{"compound": "monoclinic HfO2", "system": "Rh dopant on a Hf site (Rh_Hf), charge 0, spin 1/2, about C1 symmetry, nucleus: O with 3 Hf at 2.08 to 2.13 Å, 2.67 Å from the atom with the most spin", "method": "HSE06 hybrid DFT", "¹⁷O A_iso [MHz]": -19.5, "A_dip(¹⁷O) (A∥ = A_iso + 2A_dip) [MHz]": -10.4, "¹⁷O quadrupolar coupling constant CQ [MHz]": 1.06, "quadrupole asymmetry parameter": 0.59, "atomic spin population (Voronoi partitioning) [electrons]": 0.062, "s-orbital spin population in the atom's PAW sphere [electrons]": 0.003}